Calculated properties

* Y4NiPd3 (Pmm2): r2SCAN Bader volume averaged over Y sites 16.4 Å^3, Bader volume averaged over Ni sites 24.4 Å^3, Bader volume averaged over Pd sites 28.0 Å^3
* Na3CrV2S6 (C2/m): r2SCAN V/N 18.1 Å^3/atom